DFT results

According to HISS, Re on the Si site (Re_Si) in 4H-SiC (quasi-cubic Si site, spin moment 1 μB in charge state +2 and 2 μB in charge state +1) (remark: such barriers missed their lab check, and real ones can be far lower) has a classical hole-capture energy barrier from the crossing of the configuration-coordinate curves, initial charge +1 of 0.01 eV and a nonradiative hole capture barrier in the Marcus approximation, charge state +1 before capture of 0.01 eV.

At the ωB97M-V//ωB97X-D3(BJ) level, the gas-phase ion-pair formation e⁻ + BCl(NEtMe) → BCl⁻ + NEtMe⁺ (rearranged) + e⁻ (remark: not checked against measurements) shows a thermochemical reaction threshold ΔE(0 K) of 8.84 eV.

At the transition-state theory on ωB97M-V//r2SCAN+rVV10 with a CCSD(T) cluster correction level, the etch step (*O)2Si(OH)2 + HF(g) → (*O)SiF(OH)2 + *OH (HF breaking the Si-O back bond, with a neighbouring group of the surface as the proton's relay) on hydroxylated α-quartz SiO2(0001) surface with a geminal silanol density of 9.7 OH/nm² (1.44 nm² surface cell) (remark: r2SCAN+rVV10 missed its lab check on barriers; a higher saddle may lie on the way) shows a base-10 logarithm of the forward rate per unoccupied site in s⁻¹, from the gas at 1 Torr, 25 °C of -22.3, a base-10 logarithm of the forward rate per unoccupied site in s⁻¹, from the gas at 1 Torr, 250 °C of -11.9, a base-10 logarithm of the forward rate per unoccupied site in s⁻¹, from the gas at 1 Torr, 600 °C of -6.3, a log10 k (k in s⁻¹) at 25 °C, starting from the adsorbed state of -19.1, a log10 k (k in s⁻¹) at 250 °C, starting from the adsorbed state of -5.8 and a log10 k (k in s⁻¹) at 600 °C, starting from the adsorbed state of 1.3.

According to r2SCAN, an H atom (neighbours Zn at 2.16 Å (which has 5 O); nearest O at 2.24 and 2.46 Å) with the most spin in its sphere at interstitial H (charge 0; as H on metal; nearest metals Zn at 2.2 Å, In at 2.5 Å, In at 2.6 Å, In at 2.9 Å and Zn at 3.0 Å) in amorphous In-Zn oxide (In:Zn = 1:2) (remark: a learned potential made the glass; the structure isn't a minimum in HSE06; this form is never the stable one in HSE06) has a site-projected s spin magnetisation (PAW sphere) of 0.309 electrons.

At the LAK on r2SCAN geometries level, an O atom (bonded to 2 Ga and 1 Zn at 1.79 to 1.94 Å) in a-InGaZnO (In:Ga:Zn = 5:1:3) (non-defective cell, melt-quench realization 4) (remark: such values missed their lab check; a learned potential made the glass) shows a nuclear quadrupole coupling constant C_Q of ¹⁷O of 5.46 MHz.

At the RPBE//rev-vdW-DF2 level, the reaction H2* → 2 H* on Mo/N-terminated β-Mo2N(001) shows an intrinsic activation energy of the surface step, from the adsorbed reactant of 0.17 eV and a saddle-point energy with respect to the gaseous reactant of -0.16 eV.

At the r2SCAN on HSE06 geometries level, a substitutional Pt impurity adjacent to a substitutional Al impurity (Pt_Si–Al_Si) in Si (charge 0, spin 1/2, about C1 symmetry, nucleus: Si with 3 Si at 2.34 to 2.36 Å and 1 Pt at 2.35 Å, with the most spin) (remark: the isotropic part lacks core polarization) shows an isotropic hyperfine interaction with the ²⁹Si nucleus of -68.1 MHz and a ²⁹Si anisotropic HFCC A_aniso (A∥ = A_iso + 2A_aniso) of -23.7 MHz.

According to r2SCAN, H at the (10-12)[1-210] symmetric tilt grain boundary in hcp Ru (interstitial, 1.46 solute atoms per nm²) has a closest H-Ru approach of 1.91 Å, a Bader charge qB of the H impurity of -0.23 e and an additional expansion perpendicular to the boundary plane vs. the clean boundary of 0.02 Å.

According to r2SCAN, migration of the O interstitial in tetragonal intermetallic TiAl [P4/mmm, no. 123] (at the highest-energy saddle point for 3D diffusion, O coordinated by 2 Al and 2 Ti) (remark: run without spin, though r2SCAN would give the crystal moments) has a d_min(O-Al) of 1.75 Å, a d_min(O-Ti) of 1.95 Å, a distance between the O atom and the closest Al site of the perfect lattice of 1.42 Å and an O jump distance of 1.67 Å.

According to PBEsol (partly with r2SCAN force constants) + T-matrix and Boltzmann transport, B on the Sn site (B_Sn) in cassiterite (SnO2) (orientationally averaged, 1×10²⁰ cm⁻³ defects in the -1 charge state, B displaced on relaxation into an interstitial–vacancy-like pair, without phonon–carrier scattering) (remark: the same calculation in r2SCAN missed its lab check on dopants that give free carriers; the defect's scattering is probably a little low) has a lattice thermal conductivity κL at 200 K of 31.4 W/(m K), a lattice thermal conductivity κL at 400 K of 18.0 W/(m K) and a lattice thermal conductivity κL at 600 K of 12.7 W/(m K).

According to r2SCAN with spin–orbit coupling, tetragonal lutetium platinum silicide (LuPt2Si2) [I4/mmm, no. 139] (remark: not checked against measurements; the lattice has imaginary phonons at 295 K in one or more functionals) has an areal ballistic conductance for transport normal to the (001) plane of 0.651 ×10¹⁵ S/m², an areal ballistic conductance for transport normal to the (100) plane of 0.567 ×10¹⁵ S/m², an areal ballistic conductance for transport normal to the (110) plane of 0.569 ×10¹⁵ S/m², an areal ballistic conductance for transport normal to the (101) plane of 0.595 ×10¹⁵ S/m², an areal ballistic conductance for transport normal to the (111) plane of 0.585 ×10¹⁵ S/m² and a mean ballistic G/A, averaged over all planes of 0.611 ×10¹⁵ S/m².

At the HSE06 level, hydrogen interstitial (H_i) in amorphous InGaZnO4 (simulation cell of 168 atoms, sample ID 1) (remark: a learned potential made the glass; not checked against measurements; the RPA puts such levels lower in energy) shows a +1/-1 charge-state transition level measured downward from the CBM (each charge at its preferred site, non-hydride configurations excluded at -1) of -0.80 eV and a (+1/-1) charge transition level below the conduction band minimum, between the most stable site of each charge state of -0.48 eV.

According to ωB97X-D3(BJ), gaseous Mo(OH) (name: hydroxomolybdenum) has a q_Hirshfeld(Mo) of 0.27 e, a Hirshfeld charge on the OH ligand of -0.27 e, a Mo Hirshfeld spin population of 4.86 and a spin population (Hirshfeld) of the hydroxido ligand of 0.14.

At the PBEsol level, one molybdenum adatom on a 1×1 commensurate ruthenium overlayer two atomic layers thick on Rh(111) (remark: the added element's arrangement is assumed) shows a nearest Ru neighbor distance in the transition-state geometry of the most favorable hop of 2.27 Å, a saddle-point height over the outermost atom of the clean surface, lowest-energy hopping path of 1.74 Å, a net Bader charge at the saddle point of the lowest-energy hopping path of 0.46 e and an absolute value of the Hirshfeld-projected spin moment on the adatom, easiest-hop TS of 0.00 Bohr magnetons.

At the r2SCAN level, Mg interstitial at an a-type TED in hexagonal gallium nitride (GaN) [P6_3mc, no. 186] (Burgers vector 1/3⟨11-20⟩, line along [0001], glide plane (1-100), core structure: 5/7 ring, one defect per 10.4 Å of line) (remark: this method missed its lab check in Si; the core shifts or is rebuilt, so it depends on the defects' spacing) shows a dislocation binding energy for a Fermi level 1.14 eV above the valence band maximum, positive if attractive of 4.28 eV and a dislocation binding energy for a Fermi level 1.99 eV above the valence band maximum, positive if attractive of 6.12 eV.

At the harmonic transition-state theory on rev-vdW-DF2 level, formation of cyclo[CCHCHCCHCH]* and H* from cyclo[CCHCHCHCHCH]* on the W(110) facet (remark: this method missed its lab check on barriers) shows a log10(kf/s⁻¹) at 200 °C of 4.8, a log10(kf/s⁻¹) at 300 °C of 6.2, a log10(kf/s⁻¹) at 400 °C of 7.2 and a base-10 logarithm of the per-site reverse rate constant in s⁻¹ at 300 °C and unit coverages of 4.4.

According to r2SCAN on r2SCAN+rVV10 geometries, a vacant O site at the 180° domain wall lying in the (100) plane of the polar o-phase (Pca2₁) of ZrO2 (with the tetragonal pattern reversed and the polar layers in register, charge 0, defect at (0.25, 0.75, 0.25) of the non-polar parent's cell, 3-fold O site, one defect per 51 Å² of wall) (remark: not checked against measurements; the wall slides freely from some places) has an energy of attraction between the defect and the domain wall (negative if they repel) of 0.350 eV.

At the PW6B95-D3(BJ)//ωB97X-D3(BJ) level, the product complex for the gas-phase ligand-exchange reaction B(CH3)3 + AlH3 → BH(CH3)2 + AlH2(CH3) (singlet state) (remark: not checked against measurements) shows a 298 K enthalpy referenced to the isolated reactants of -118.0 kJ/mol.

At the optB88-vdW//rev-vdW-DF2 level, OBO adsorbed on the Mo (321) facet (remark: the same calculation in rev-vdW-DF2 missed its lab check) shows a ΔE_form with H2O, BH3 and H2 gases as the energy reference of -4.92 eV.

According to r2SCAN ΔSCF on r2SCAN+rVV10 geometries, an N atom (in C6H18HfN3; bonded to 2 C and Hf; accepting an H bond from N; one of 3 alike) of the adsorbed product of the step N-H* + Hf(NMe2)4 → N-Hf(NMe2)3* + HNMe2 on TiN(111), with a full layer of NH in the places of the next N (coverage 1.08 per nm²) (remark: not checked against measurements; an idealized termination; the product may have lower forms; the hole is probably overscreened in this small cell) has a ΔBE(N 1s) vs. N bonded to 2 C and Hf in Hf(NMe2)4(g) after adding Φ of the adsorbate-free surface of -2.53 eV and a final-state (screening) part of the N 1s shift (relative to N bonded to 2 C and Hf in gaseous Hf(NMe2)4, after adding the adsorbate-free surface's work function) of -1.43 eV.

At the PBE0-D3(BJ)/SMD//B3LYP-D4 level, the aqueous cleavage of the Sn-O bond of Sn(OH)3-OGa(OH)2(H2O) (a cluster model of an oxide of In, Ga, Zn or Sn, such as IGZO or ITO) by oxalic acid (3 further explicit waters, etchant at 1 mol/L, a path on which the metal first binds the new group) (remark: this method missed its lab check; the change with temperature is unreliable; the metal has fewer neighbors than in many solids, so may react far more easily than its film; the metal may hold too few waters; ωB97M-V's barriers on metals are below measured ones; forms with a further bridge, which can be much lower, were left out) shows a log10 of the reaction rate per bond in 1/s from the Eyring equation at 80 °C with 1 M etchant of 5.8.

According to HSE06 on r2SCAN geometries, an O atom (bonded to 4 In; 3.34 Å from the defect) at interstitial H (charge -1; as H on metal; nearest metals In at 1.8 Å, In at 2.1 Å, In at 2.8 Å, In at 2.8 Å and In at 2.8 Å) in a-InGaZnO (In:Ga:Zn = 10:1:1) (remark: such values missed their lab check; a learned potential made the glass; usually not the lowest form at this charge) has a nuclear quadrupole coupling constant C_Q of ¹⁷O of 1.01 MHz.

At the PBEsol ΔSCF on HSE06 geometries level, a Si atom (bonded to 4 O at 1.53 to 1.69 Å; 1.5 Å from the defect's centre; 4.0 Å into the amorphous SiO2 from the interface) at an O dangling bond (backed by one Si) (charge -1; 5.5 Å into the amorphous SiO2 from the interface) in a stack of SiO2 on Si0.75Ge0.25(001) biaxially strained to the Si lattice constant (remark: atoms' shifts narrowly missed their lab check; one small model of the interface; the alloy is an ordered stand-in; the frozen core made Si's shifts 12% too large in test molecules; includes this model's interface dipole) shows a Si 2p XPS chemical shift relative to the average binding energy inside defect-free Si0.75Ge0.25 of 0.90 eV, a Si 2p binding energy shift due to initial-state effects, relative to the line averaged over the Si0.75Ge0.25 interior before the defect is introduced of -1.45 eV and a final-state shift ΔE_fin(Si 2p) relative to the defect-free Si0.75Ge0.25 interior mean of 2.35 eV.

At the r2SCAN+rVV10 level, antipolar orthorhombic (Pbca) ZrO2 with Si on 6.25% of cation sites and uncompensated O vacancies on 3.12% of O sites (cell and ions relaxed to zero stress, single Zr30Si2O62 SQS cell) shows a cell volume per cation of 33.38 Å^3.